Computed values

formula	space group	theory	result	measured
TiHfN2Se	C2/m	DFT (r2SCAN)	density 7.903 g/cm³; mean distance to the nearest neighbour 2.176 Å; lattice constant a 14.34 Å; lattice constant b 3.536 Å; lattice constant c 6.061 Å; β of the conventional cell 114.3 °	-
AuCu2Co2Hf3	Ama2	DFT (r2SCAN)	density 12.89 g/cm³; mean distance to the nearest neighbour 2.574 Å; lattice constant a 6.334 Å; lattice constant b 11.71 Å; lattice constant c 6.792 Å; mean distance from Au to its 12 nearest neighbours 2.901 Å	-
CoY6Sb2	P-62m	DFT (r2SCAN)	density 5.729 g/cm³; mean distance to the nearest neighbour 3.059 Å; lattice constant a 8.253 Å; lattice constant c 4.108 Å; mean distance from Sb to its 9 nearest neighbours 3.247 Å	-
Cu2SiTe3	Cc	hybrid DFT (HSE06)	density 5.675 g/cm³; mean distance to the nearest neighbour 2.536 Å; lattice constant a 7.245 Å; lattice constant b 12.68 Å; lattice constant c 7.233 Å; β of the conventional cell 108.6 °	Cu2SiTe3 (cubic, F-43m): density = 5.69 g/cm³ (calculated from X-ray cell)
Cr2SrKRbO8	R3m	hybrid DFT (HSE06)	density 3.583 g/cm³; mean distance to the nearest neighbour 1.864 Å; lattice constant a 5.745 Å; lattice constant c 21.61 Å; mean distance from K to its 10 nearest neighbours 2.978 Å; mean distance from Rb to its 10 nearest neighbours 2.982 Å	-
Pt4Co2Cu3	C2/m	DFT (r2SCAN)	density 15.01 g/cm³; mean distance to the nearest neighbour 2.607 Å; lattice constant a 8.333 Å; lattice constant b 3.758 Å; lattice constant c 8.021 Å; β of the conventional cell 106.5 °	-
Pb4Sb2O	I4mm	DFT (r2SCAN)	density 8.957 g/cm³; mean distance to the nearest neighbour 2.713 Å; lattice constant a 4.869 Å; lattice constant c 17.02 Å; mean distance from Pb to its nearest neighbour 2.580 Å	-
Zn3Cd3Te2S2Se2	Cm	hybrid DFT (HSE06)	density 5.239 g/cm³; mean distance to the nearest neighbour 2.493 Å; lattice constant a 18.37 Å; lattice constant b 4.216 Å; lattice constant c 8.520 Å; β of the conventional cell 103.8 °	-
Mg4SiGeO8	F-43m	hybrid DFT (HSE06)	density 3.994 g/cm³; mean distance to the nearest neighbour 1.810 Å; lattice constant a 8.153 Å; mean distance from Si to its 4 nearest neighbours 1.671 Å; mean distance from Ge to its 4 nearest neighbours 1.767 Å	-
ordered La2Te0.75S2.25	C2	hybrid DFT (HSE06)	density 4.429 g/cm³; mean distance to the nearest neighbour 2.892 Å; lattice constant a 12.11 Å; lattice constant b 8.665 Å; lattice constant c 13.86 Å; β of the conventional cell 113.2 °	-
Y6SiC2I6	C2/m	r2SCAN+D3(BJ)	density 5.189 g/cm³; mean distance to the nearest neighbour 2.791 Å; lattice constant a 6.882 Å; lattice constant b 11.92 Å; lattice constant c 10.76 Å; β of the conventional cell 102.3 °	-
FeCr7V	Fmm2	DFT (r2SCAN)	density 7.544 g/cm³; mean distance to the nearest neighbour 2.435 Å; lattice constant a 2.855 Å; lattice constant b 12.04 Å; lattice constant c 12.05 Å; mean distance from Cr to its 8 nearest neighbours 2.460 Å	-
Hg2BeS3	Cmc21	DFT (r2SCAN)	density 6.558 g/cm³; mean distance to the nearest neighbour 2.262 Å; lattice constant a 11.76 Å; lattice constant b 6.820 Å; lattice constant c 6.392 Å; mean distance from Be to its 4 nearest neighbours 2.128 Å	-
PdPtNi2Si4	Pm	DFT (r2SCAN)	density 8.195 g/cm³; mean distance to the nearest neighbour 2.329 Å; lattice constant a 5.338 Å; lattice constant b 3.445 Å; lattice constant c 5.854 Å; β of the conventional cell 90.40 °	-
Ni16RhIrTa4	P-1	DFT (r2SCAN)	density 12.34 g/cm³; mean distance to the nearest neighbour 2.494 Å; lattice constant a 6.732 Å; lattice constant b 6.732 Å; lattice constant c 6.843 Å; mean distance from Rh to its 12 nearest neighbours 2.600 Å	-
In2SbAsS6Se2	P1	hybrid DFT (HSE06)	density 3.663 g/cm³; mean distance to the nearest neighbour 2.318 Å; lattice constant a 6.396 Å; lattice constant b 6.507 Å; lattice constant c 8.533 Å; mean distance from As to its 4 nearest neighbours 2.208 Å	-